First-principles data

r²SCAN with HSE06's shift predicts that a-Sn8Se51S41 (remark: a learned potential made the glass; this method failed a lab check: Tauc gap, between like materials) has a calculated optical band gap (Tauc) of 1.56 eV. r²SCAN with HSE06's shift predicts that amorphous 88.9HfO2·8.3Ta2O5·2.8La2O3 (remark: a learned potential made the glass) has a calculated optical band gap (Tauc) of 5.11 eV and a refractive index at a wavelength of 633 nm of 2.099. r²SCAN with HSE06's shift predicts that amorphous 26.8La2O3-38HfO2-14.1Al2O3-21.1TiO2 (mol%) (remark: a learned potential made the glass) has a calculated optical band gap (Tauc) of 4.68 eV and a refractive index at a wavelength of 633 nm of 2.027. r²SCAN with HSE06's shift gives a-Ge32Se43S25 (remark: a learned potential made the glass; this method failed a lab check: Tauc gap, between like materials) a calculated optical band gap (Tauc) of 1.76 eV. r²SCAN with HSE06's shift predicts that amorphous 31.6Al2O3-36.8HfO2-31.6SiO2 (mol%) (remark: a learned potential made the glass) has a calculated optical band gap (Tauc) of 6.16 eV and a refractive index at a wavelength of 633 nm of 1.747. r²SCAN with HSE06's shift predicts that a-Ge34As26Se40 (remark: a learned potential made the glass; this method failed a lab check: Tauc gap, between like materials) has a calculated optical band gap (Tauc) of 0.988 eV. r²SCAN with HSE06's shift gives amorphous Sn40Zn36In24 oxide (remark: a learned potential made the glass) a calculated optical band gap (Tauc) of 2.02 eV and a refractive index at a wavelength of 633 nm of 2.110. r²SCAN with HSE06's shift predicts that a-B0.53Al0.31Si0.16O0.926N0.436 (remark: a learned potential made the glass) has a calculated optical band gap (Tauc) of 5.19 eV and a refractive index at a wavelength of 633 nm of 1.683. r²SCAN with HSE06's shift gives amorphous Ta73Hf27 oxide (remark: a learned potential made the glass) a calculated optical band gap (Tauc) of 4.65 eV and a refractive index at a wavelength of 633 nm of 2.118. r²SCAN with HSE06's shift predicts that amorphous Si oxynitride with 63% N (remark: a learned potential made the glass) has a calculated optical band gap (Tauc) of 5.21 eV and a refractive index at a wavelength of 633 nm of 1.866. r²SCAN with HSE06's shift predicts that amorphous 42.7ZrO2-29.2SiO2-24HfO2-4.2Y2O3 (mol%) (remark: a learned potential made the glass) has a calculated optical band gap (Tauc) of 5.45 eV and a refractive index at a wavelength of 633 nm of 1.948. r²SCAN with HSE06's shift gives a-Si0.76Y0.17Al0.07O0.545N0.89 (remark: a learned potential made the glass) a calculated optical band gap (Tauc) of 4.69 eV and a refractive index at a wavelength of 633 nm of 1.954. r²SCAN with HSE06's shift gives a-Hf0.94Zr0.06O0.858N0.761 (remark: a learned potential made the glass) a calculated optical band gap (Tauc) of 3.07 eV and a refractive index at a wavelength of 633 nm of 2.468. r²SCAN with HSE06's shift gives amorphous As24Ge15Te38Se23 (remark: a learned potential made the glass; this method failed a lab check: Tauc gap, between like materials) a calculated optical band gap (Tauc) of 0.853 eV. r²SCAN with HSE06's shift predicts that amorphous 65.2TiO2-27.8HfO2-7Nb2O5 (mol%) (remark: a learned potential made the glass) has a calculated optical band gap (Tauc) of 4.14 eV and a refractive index at a wavelength of 633 nm of 2.286. r²SCAN with HSE06's shift gives amorphous 95.3SiO2·4.7Y2O3 (remark: a learned potential made the glass) a calculated optical band gap (Tauc) of 6.59 eV and a refractive index at a wavelength of 633 nm of 1.519.